Hf4SeS3Te4, two-dimensional (2D) nanosheet by DFT (PBEsol) -> density of states within about 0.2 eV of the Fermi level 0.195 states/eV per atom